Computed values

A surface Ni atom (bonded to 4 Si, and to Sn of the adsorbate; 0.1 Å above the adsorbate-free surface's top heavy atom) beside reacted Sn(NMe2)4 (split into C6H18N3Sn (on Ni and Si) and C2H6N (on Si)) on bare NiSi(010), in the setting Pnma, whose b is the shortest axis (coverage 0.44 per nm²) was studied in RPBE ΔSCF on r²SCAN+rVV10 geometries (remark: its lab check passed, but had no case like this; the thin slab distorts; the surface is metastable, as it has a lower form; its calibration, in a metal, may not carry over; other products may be lower), where its E_B(Ni 2p3/2) (E_F = 0, calibrated to one experimental line) equals 853.17 eV.